At the r2SCAN level, an O atom (bonded to 1 In and 2 Ga; 3.19 Å from the defect) at interstitial H (charge -1; as H on metal; nearest metals Zn at 1.7 Å, Zn at 1.8 Å, In at 2.1 Å, In at 3.1 Å and In at 3.3 Å) in amorphous In-Ga-Zn oxide (In:Ga:Zn = 2:1:1) (remark: such values missed their lab check; a learned potential made the glass; usually not the lowest form at this charge) shows a ¹⁷O quadrupole coupling C_Q (eQV_zz/h) of 4.98 MHz and an electric-field-gradient (EFG) asymmetry η of 0.51. At the r2SCAN level, an O atom (bonded to 1 In, 1 Ga and 1 Zn; 2.99 Å from the defect) at interstitial H (charge -1; as a hydroxyl; nearest metals Zn at 2.6 Å, Ga at 2.6 Å, Ga at 2.7 Å, In at 3.3 Å and In at 3.3 Å) in amorphous oxide with a metal composition of In:Ga:Zn = 1:3:2 (remark: not checked against measurements; a learned potential made the glass; metals trap two of the electrons, and in HSE06 such forms are almost never as stable as charge +1; without the cell's charged background, about 0.2 eV higher per unit of positive charge; with the core hole its sign may differ) shows an initial-state oxygen 1s core-electron binding energy minus its mean value in the film without defects of 0.08 eV and an initial-state ΔBE(O 1s) vs. the same atom without the defect of 0.23 eV. At the a collision-limit estimate on r²SCAN-D4//PBE0-D3(BJ) level, the gas-phase reaction Ru(acnac)3 → Ru(acnac)2 + acnac (acnac: 4-methylamino-3-penten-2-onato) (remark: not checked against measurements) shows an upper-bound log10 k(p→∞) at 200 °C, with k in s⁻¹ of -15.0, an upper-bound log10 k(p→∞) at 300 °C, with k in s⁻¹ of -8.6 and an upper-bound log10 k(p→∞) at 400 °C, with k in s⁻¹ of -4.1. At the rev-vdW-DF2//r²SCAN+rVV10 level, H2O adsorbed on a full inhibitor layer of aniline (bound by aniline → C6H6N* + ½ H2; 2.6 per nm²) on clean (110) surface of molybdenum (1.54 nm² cell) (remark: r2SCAN+rVV10 missed its lab check on layers' densities and losses) shows a molecular adsorption energy (negative if bound) of -0.25 eV. At the PBEsol (partly with r²SCAN force constants) + T-matrix level, Au substituting for Zn (AuZn) in wurtzite zinc oxide (charge -1, Au relaxed off the site) (remark: not checked against measurements; the defect's scattering is probably a little low; a weak resonance can come from the cell's size) shows a frequency of resonant phonon scattering of 1.5 THz. According to PBEsol, a vacancy on B's site in boron nitride [F4̄3m] (charge -3) (remark: a lower structure may have been missed; this charge state may not be the stable one) has a vacancy–N distance (4 nearest N atoms) of 1.69 Å. According to rev-vdW-DF2, CHC/θ-CuAl₂(001) (Al-terminated) (remark: this method missed its lab check; the surface itself rearranges) has a reaction energy of formation from gaseous CH₄ and gaseous H₂ of 3.26 eV. According to r²SCAN-D4//ωB97X-D3(BJ), the gas-phase ion-pair formation e⁻ + MgClI → MgCl⁺ + I⁻ + e⁻ (remark: not checked against measurements) has an E_th (thermochemical, 0 K) of 8.13 eV. At the HSE06 on r²SCAN geometries level, a Zn atom (bonded to 4 O; 3.29 Å from the defect) at interstitial H (charge -1; as H on metal; nearest metals Zn at 1.7 Å, Zn at 1.8 Å, In at 2.7 Å, Zn at 2.7 Å and Zn at 2.9 Å) in amorphous In-Zn oxide (In:Zn = 1:3) (remark: such values missed their lab check; a learned potential made the glass; usually not the lowest form at this charge) shows a ⁶⁷Zn quadrupole coupling constant (C_Q) of -16.9 MHz. According to ωB97M-V//r²SCAN+rVV10, the reaction [CH3O3S]* + Ru(tmm)(CO)3 → [CH3O3S]Ru(tmm)(CO)2* + CO (Ru(tmm)(CO)3 = tricarbonyl(trimethylenemethane)ruthenium) at a full inhibitor layer of methanesulfonic acid (bound by MeSO3H + OH* → CH3SO3* + H2O; 0.7 per nm²) on model SiOCH: methylated a-SiO₂, 2.8 Si-CH₃ nm⁻², 1.4 OH nm⁻² (1.45 nm² cell) (remark: not checked against measurements; one patch of a glass that a learned potential made; the slab may have a lower form) has an adsorbed-product state energy with respect to the isolated reactants of 0.86 eV and an energy of the separated products relative to the separated reactants of 0.93 eV. According to r²SCAN+rVV10//rev-vdW-DF2, the reaction Ru(C2H5)Cp(CO)2(g) + 16 N2O(g) → Ru(s) + 9 CO2(g) + 5 H2(g) + 16 N2(g) (remark: this method missed its lab check, putting depositions too far uphill) has an electronic energy change of the reaction, ΔE of -37.98 eV, a reaction free energy ΔG(T = 200 °C, p_i = 1 bar for each gas) of -48.02 eV, a reaction free energy ΔG(T = 300 °C, p_i = 1 bar for each gas) of -49.78 eV and a reaction free energy ΔG(T = 400 °C, p_i = 1 bar for each gas) of -51.59 eV. At the harmonic transition-state theory on optB88-vdW//rev-vdW-DF2 level, the dissociation of SiBrI* into SiI* and Br* on the Si-terminated TiSi(210) surface (lattice parameters b < c < a) (remark: the same calculation in rev-vdW-DF2 missed its lab check on barriers) shows a 200 °C forward rate constant, log10(k/s⁻¹) of 11.6, a 300 °C forward rate constant, log10(k/s⁻¹) of 11.8, a 400 °C forward rate constant, log10(k/s⁻¹) of 12.0 and a log10(k_rev/s⁻¹) at 300 °C, per site at unit coverages of 12.2. At the ωB97X-D3(BJ) level, the transition state of the gas-phase insertion Ti(CH3)Cl3 + SiH2 → Ti(SiH2CH3)Cl3 (singlet path) shows a breaking titanium–carbon bond distance of 2.03 Å, a Ti-C Mayer bond order (breaking bond) of 1.13, a Ti···Si separation in the nascent bond of 3.92 Å, a MBO of the forming Ti–Si bond of 0.03, a Si···C separation in the nascent bond of 2.84 Å and a MBO of the forming Si–C bond of 0.12. At the PBEsol level, HfO₂ in the polar orthorhombic Pca2_1 structure with La replacing 6.25% and Al replacing 6.25% of the cations, charge-balanced by vacancies on 3.12% of the O sites (stress-free, one quasi-random Hf28La2Al2O62 cell, lowest unconstrained path found for polarization reversal in 32 formula units) (remark: not checked against measurements; the polar phase is strongly distorted; the path passes a structure below both polar states) shows a ΔE_sw (switching barrier) of 13.4 meV per formula unit. According to PBEsol, LaZnSn [P6₃/mmc] (r2SCAN structure) has an average carrier speed at the Fermi level of 4.04 ×10⁵ m/s. At the DD-PBE0 on r²SCAN geometries level, a single Cu interstitial in amorphous SiO₂ containing one OH group for every six Si atoms (charge 0, mean over cells' lowest sites) (remark: not checked against measurements; the glass is a bond-switching model) shows an insertion energy relative to an isolated Cu atom of -0.54 eV. According to PBE0-D3(BJ)//ωB97X-D3(BJ), the gas-phase reaction e + AsH₂(NH₂) → AsH(NH₂) + H⁺ + 2e (remark: not checked against measurements) has an E_th (thermochemical, 0 K) of 16.42 eV. According to ωB97X-D3(BJ), gaseous ReOF3⁻ (doublet, anion of: trifluorooxorhenium) has a ∠(F–Re–O)_max of 180 °. At the HSE06 level, the (111) twin boundary in monoclinic HfO2 (remark: from thin grains and few k-points, so it can be tenths of an eV off; the two grains' band edges are offset, which narrows the gap) shows a theoretical E_gap of 5.39 eV, a highest filled level measured from the bulk valence band maximum of 0.21 eV and a lowest unoccupied level measured from the bulk CBM of 0.13 eV. At the transition-state theory on rev-vdW-DF2//r²SCAN+rVV10 level, tetrakis(dimethylamido)hafnium adsorbed on a full inhibitor layer of 1,3-dimethylimidazol-2-ylidene (bound by IMe → C5H7N2* + ½ H2; 3.4 per nm²), less one molecule per cell, on clean (111) surface of copper (1.48 nm² cell, gas at 10 Pa) (remark: not checked against measurements; with estimated vibrations) shows a log10 θ_mol,eq (fractional, non-reactive) at 250 °C of -8.0. At the ωB97M-V//ωB97X-D3(BJ) level, dissociative ionization of gas-phase SiHBrI₂ by electron impact to give SiHI₂⁺ + Br + 2e⁻ (remark: not checked against measurements) shows an E_th (thermochemical, 0 K) of 11.07 eV. At the LC-ωPBE-D3(BJ)/SMD//B3LYP-D4 level, the aqueous-phase reaction between CH₃C(O)OOH and SiH(GeH₃)₂(SiH₃) forming CH₃COOH and SiH(GeH₃)₂(OSiH₃) (undissociated molecules at 1 mol/L in pure water, no explicit solvent) (remark: checked against only a few measurements) shows a ΔG_rxn at 25 °C of -474.6 kJ mol⁻¹. At the HSE06-D3(BJ)//r²SCAN+rVV10 with a ωB97M-V cluster correction level, the reaction B2H6(g) → BH3* + BH3(g) (dissociative adsorption) at the two atoms of one dimer (bare Si and bare Si) on otherwise Cl-covered Si(001)-2×1 (2.36 nm² cell) (remark: r2SCAN+rVV10 missed its lab check on barriers; the saddle covers only part of the step) shows an activation barrier relative to the adsorbed state of 0.41 eV, a TS energy vs. separated reactants of -0.08 eV and an overall barrier height, largest energy difference between any state and a later, higher one, counting desorption of 0.41 eV. According to scalar-relativistic ωB97M-V, an isolated pair of neutral N and Pb atoms (lowest electronic state found, relative to the separate atoms) (remark: not checked against measurements) has an interatomic potential energy U(r) at r = 0.2 Å of 9044.8 eV, an interatomic potential energy U(r) at r = 0.25 Å of 5635.2 eV, an interatomic potential energy U(r) at r = 0.3 Å of 3669.8 eV, an interatomic potential energy U(r) at r = 0.35 Å of 2478.6 eV, an interatomic potential energy U(r) at r = 0.4 Å of 1739.4 eV and an interatomic potential energy U(r) at r = 0.45 Å of 1257.3 eV.